Computed values

We ran r2SCAN on Sr2YO3 (P-3m1) (P3m1 order with 33% unlike pairs) and found that its DOS within ~0.4 eV of E_F is 0.225 states/eV per atom and its E − E(P-3m1 order, 33% unlike pairs) is 0.000 meV atom⁻¹.
We ran HSE06 on Dy₂CuGa (No. 123) (-2.25% [001] uniaxial strain) (remark: not the ground state) and found that its volume per atom is 22 Å³ per atom.
When HfO₃ (No. 63) is calculated with r²SCAN+D3(BJ), the distance from O to its farthest first-shell neighbor is 2.179 Å.
We ran MACE-MPA-0 (machine-learned potential) on AgAu₂Pb (No. 36) (ε_biax = -0.75% in the (100) plane) and found that its E_strain is 0.265 meV atom⁻¹ and its average in-plane stress (σ_xx + σ_yy)/2 (tensile > 0) is -0.252 GPa.
When Ba₃Sr₃SnPb₂Ge₃ (No. 5) is calculated with PBEsol, the elastic Debye temperature θ_D is 191.8 K.
When YScCu₂O₂Se₂ (No. 99) is calculated with SCAN+rVV10, the computed band gap is 1.4 eV.
When GaAl₄As₂Sb₃ (No. 119) (ε_biax = -1% in the (001) plane) is calculated with DD-PBE0, the computed minimum vertical band gap is 1.446 eV.
We ran PET-OMat-S (machine-learned potential) on Cu₄AgAl₅ (No. 123) and found that its Hill shear modulus is 24.54 GPa, its isotropic Young's modulus in the Voigt–Reuss–Hill (VRH) scheme is 68.36 GPa, its C11 is 143.9 GPa, its C12 is 92.06 GPa, its C13 is 96.74 GPa and its C33 is 109.1 GPa.